| formula | symmetry | method | result |
|---|---|---|---|
| KTe₃O₆F | #148 | DFT (r2SCAN) | K-projected mean phonon frequency 112 cm^-1; Te-projected mean phonon frequency 178 cm^-1; O-projected mean phonon frequency 407 cm^-1; F-projected mean phonon frequency 186 cm^-1 |
| SrBa₂SeO₆ | #225 | DFT (r2SCAN) | Ba-projected mean phonon frequency 95 cm^-1; Sr-projected mean phonon frequency 178 cm^-1; Se-projected mean phonon frequency 324 cm^-1; O-projected mean phonon frequency 406 cm^-1 |